Calculations on a Zn atom (bonded to 2 O; to 3 O without the defect; 1.39 Å from the defect) at an O vacancy holding one H (charge -1; as H on metal; the missing O was bonded to 3 In and 1 Ga; nearest metals Zn at 1.4 Å, In at 1.8 Å, In at 2.3 Å, Ga at 3.0 Å and Ga at 3.5 Å) in amorphous InGaZnO4 of low density (5.53 g/cm³) with r²SCAN (remark: not checked against measurements; a learned potential made the glass; metals trap two of the electrons, and in HSE06 such forms are almost never as stable as charge +1; includes a lasting rearrangement of the glass; without the cell's charged background, about 0.2 eV higher per unit of positive charge; with the core hole its sign may differ) yield an initial-state Zn 1s binding energy relative to the average for zinc in the defect-free film of 1.10 eV and a Zn 1s binding energy shift in the initial-state approximation, relative to the same atom without the defect of 0.45 eV.
Calculations on the reaction [C4H9O3P]H* + MoCl5 → [C4H9O3P]MoCl4* + HCl at a full inhibitor layer of butylphosphonic acid (bound by BuPO3H2 + OH* → PC4H10O3* + H2O; 3.4 per nm²) on amorphous SiO2 with 4.1 OH per 100 Å² of surface (A = 1.45 nm², P = 10 Pa) with transition-state theory on rev-vdW-DF2//r2SCAN+rVV10 (remark: not checked against measurements; a chelated product may be lower; an unconfirmed saddle; one patch of a glass that a learned potential made; the slab has a lower form; with estimated vibrations) yield a log10 of the net rate per site in s⁻¹ at 250 °C, ignoring competing reactions of -1.5, a log10 of the net rate per site in s⁻¹ at 400 °C, ignoring competing reactions of -1.3 and a log10 of the net rate per site in s⁻¹ at 550 °C, ignoring competing reactions of -1.1.
With RPBE on r2SCAN geometries, we obtain for vacancy-assisted Si migration in elemental ruthenium in P63/mmc, No. 194 (substituting for Ru, as a complex with a vacant Ru site) (remark: the same calculation in r2SCAN missed its lab check on differences between solutes) an intrinsic diffusion activation energy (equilibrium vacancies) of 3.94 eV and an activation energy for diffusion with a frozen-in vacancy concentration of 1.30 eV.
Calculations on a freestanding 0.78-nm-thick (111)-oriented thin film of ruthenium monoaluminide in Pm-3m, No. 221 (9-atomic-layer slab, Al termination on both surfaces, ordered N overlayer adsorbed on the upper one at a coverage of 6.5 atoms/nm²) with PBEsol on rescaled r2SCAN geometries (remark: not checked against measurements) yield an E_ads per N atom (vs. ½ N2, negative = exothermic, ZPE excluded) of -0.14 eV.
Calculations on Zr at an interstitial site (Zr_i) in c-elemental silicon (charge +2, spin 1, about C3v symmetry, nucleus: Zr with 10 Si at 2.52 to 2.85 Å, part of the defect and with the most spin) with DD-PBE0 on HSE06 geometries (remark: hardly checked against measurements for such a metal; much of the isotropic part may be the PAW potential's error; the isotropic part is numerically unsure by about 3 MHz; the orbital term is left out, and may be large; the isotropic part lacks core polarization) yield a ⁹¹Zr isotropic hyperfine coupling constant of 26.2 MHz.
With GGA-PBEsol, we obtain for substitutional Mn (Mn_Al) in aluminium in Fm-3m, No. 225 (remark: this method missed its lab check) a change in defect formation energy at -1.5% volumetric strain under hydrostatic deformation of -81 meV, a change in defect formation energy at +1.5% volumetric strain under hydrostatic deformation of 78 meV, a change in defect formation energy at +2% biaxial strain in the (111) plane of 117 meV, a ΔE^f (σ ∥ [100], ε = -1%) of -13 meV and a ΔE^f (σ ∥ [100], ε = +1%) of 19 meV.
With harmonic transition-state theory on RPBE//rev-vdW-DF2, we obtain for the reaction Mo(C6H6)* + O* → Mo* + cyclo[CH(O)CHCHCHCHCH]* on Mo(321) (remark: the barrier may be far too high, as the path may not begin at the reactant's lowest pose; only an estimate, as no saddle converged) a log10 of the forward rate coefficient in s⁻¹ per surface site at 200 °C, for unit coverages of the reactants of -14.0, a log10 of the forward rate coefficient in s⁻¹ per surface site at 300 °C, for unit coverages of the reactants of -9.1, a log10 of the forward rate coefficient in s⁻¹ per surface site at 400 °C, for unit coverages of the reactants of -5.8 and a log10 of the reverse rate constant in s⁻¹ at 300 °C, per site at unit coverages of 5.2.
Calculations on an interstitial O2 in amorphous InGaZnO_x (In:Ga:Zn = 1:3:6) (site bordering a void, molecular O2 with S = 1 for q = 0, O–Zn bond length 2.32 Å, other O without metal bonds) with r²SCAN (remark: a learned potential made the glass; not checked against measurements, and a related check on crystals missed; one site in one model) yield a charge-state transition level (0/−1) under the CBM of 0.86 eV.
Calculations on the reaction Hf(Me2amd)* + F* + H(Me2amd)(g) → Hf(Me2amd)2* + HF(g) (Me2amd = N,N'-dimethylacetamidinate) at a top Hf atom (originally bonded to 5 F and 1 O) on amorphous HfO2 with 6.7 F/nm² (surface area of 1.19 nm² per cell) with rev-vdW-DF2//r2SCAN+rVV10 (remark: not checked against measurements; a state may be metastable; crowded by its periodic images; one patch of a glass that a learned potential made; the surface is metastable, as it has a lower form) yield a reaction energy of the ligand's uptake of 0.31 eV.
Calculations on the reaction Zr(NMe2)4 → Zr(NMe2)3* + NMe2* (Zr(NMe2)4 = tetrakis(dimethylamido)zirconium) at a full inhibitor layer of acetylacetone (enol) (bound by Hacac → C5H7O2* + ½ H2; 2.7 per nm²) on bare W(110) slab (A = 1.48 nm² per cell) with r2SCAN+rVV10 (remark: not checked against measurements; from a constrained structure, not a true saddle; the inhibitors move aside, over an unknown barrier) yield an apparent activation energy relative to the separated reactants of 1.39 eV, an activation barrier from the adsorbed state of 2.18 eV and a change in transition-state energy on inhibition, inhibited minus uninhibited, most favourable site on each surface of 5.11 eV.
Calculations on the aqueous oxidation of the Si-Si bond of SiH2(SiH3)-SiH3 (a cluster model of silicon) by HO2⁻ (3 further explicit waters, etchant at 1 mol/L, multistep oxidation) with LC-ωPBE-D3(BJ)/SMD//B3LYP-D4 (remark: this method missed its lab check; the change with temperature is unreliable) yield a log10 of the Eyring rate constant per bond (s⁻¹) at 80 °C and 1 M etchant of 0.8.
Calculations on the aqueous equilibrium [Zr(OH)4(H2O)2] + C2H6O2 ⇌ [Zr(C2H5O2)(OH)3(H2O)] + 2 H2O (ligand, in any protonation state: ethylene glycol) with ωB97M-V/C-PCM//B3LYP-D4 with no outer waters (remark: not checked against measurements, and ωB97M-V/SMD's mean absolute error on binding constants is 8.1 log units) yield a log K at 25 °C of 0.8.